First-principles data

tetragonal PbCuH₄ [P4/mmm]; AM05; volume 9.6 A^3/atom
orthorhombic GeSi₃ [Cmcm], +4.5% uniaxial strain along [001], other dimensions held; Tersoff (force field); strain energy 21.71 meV/atom; stress along the uniaxial loading direction (positive for tension) 7.294 GPa
tetragonal Sr₂NbTiO₆ [P4/mmm]; DFT (PBE); volume 12.8 A^3/atom
orthorhombic Al₃P₂As [Imm2], +2% uniaxial strain along [001]; PET-OMAD-S (machine-learned potential); volume 21.4 A^3/atom